| crystal | symmetry | system | theory | average Li intercalation voltage [V] | Li insertion capacity [mAh/g] |
|---|---|---|---|---|---|
| CrO<sub>2</sub> | I4/m | element: Li | r²SCAN+U | 3.97 | 78 |